We ran PBEsol on Zn2SiO4 phase II (at 9 GPa) and found that its εs is 11. In experiments on Zn2SiO4 (willemite, R-3) at ambient pressure, the static permittivity is 6.6 (ceramic, at microwave frequency).
We ran r2SCAN on YInN2 (No. 141) and found that its atomic volume is 14 Å³/atom.
We ran PET-MAD-S 1.6 (machine-learned potential) on TlLaTe2 (No. 160) and found that its bulk modulus B is 26 GPa.
We ran PBEsol on RhPd2Sn (No. 123) and found that its lowest zone-center optical phonon frequency (negative if imaginary) is 115.8 cm⁻¹.